Formula  Method  Remark  Intra-adsorbate Ta–N bond length [Å]  Length of the longest N-H bond within the adsorbed species [Å]
Ta(HBr)(NH2)Br2* on the N-terminated ε-TaN(10-11) surface  rev-vdW-DF2  some starts fell apart, so it may be short-lived  2.12  1.03